Simulation summary

r2SCAN run on amorphous indium gallium zinc oxide with an atomic ratio of In:Ga:Zn = 1:2:1, Ga atom (bonded to 4 O at 1.84 to 1.89 Å), defect-free quenched configuration #4 (remark: such values missed their lab check; a learned potential made the glass) finished: ⁷¹Ga NMR quadrupolar coupling parameter C_Q = -16.6 MHz, quadrupolar asymmetry parameter η_Q = 0.62
r²SCAN+rVV10 run on tetragonal-phase (P4mm) BaTiO3(001) with SrO-terminated SrRuO3(001) top and bottom contacts shorted together, film: 17 cation layers, termination: TiO2, biaxial strain: -1%, electrodes: SrRuO3 (cubic perovskite) strained to the film, model: abrupt single-domain, layer order: interface to interface in the direction of P (remark: not checked against measurements) finished: cation–anion polar displacement along the film normal in cation plane 7 = 0.12 Å, cation–anion polar displacement along the film normal in cation plane 8 = 0.10 Å, cation–anion polar displacement along the film normal in cation plane 9 = 0.12 Å, cation–anion polar displacement along the film normal in cation plane 10 = 0.10 Å, cation–anion polar displacement along the film normal in cation plane 11 = 0.12 Å, cation–anion polar displacement along the film normal in cation plane 12 = 0.10 Å
CCSD(T)//ωB97X-D3(BJ) run on the gas-phase dissociative electron attachment e⁻ + BCl(NMe3) → BCl⁻ + NMe3 (remark: not checked against measurements) finished: thermodynamic threshold (T = 0 K) = 0.67 eV
ωB97M-V//ωB97X-D3(BJ) run on gaseous InMe2(NHtBu), name: (tert-butylamido)dimethylindium finished: In 5p character of the added electron's orbital in the geometry-optimised anion = 41 %, In 5s character of the added electron's orbital in the geometry-optimised anion = 21 %, C 2p character of the added electron's orbital in the geometry-optimised anion = 10 %, N 2p character of the added electron's orbital in the geometry-optimised anion = 8 %, H 1s character of the added electron's orbital in the geometry-optimised anion = 5 %, proportion of the additional electron's orbital in the relaxed negative ion not described by the free atoms' occupied shells = 11 %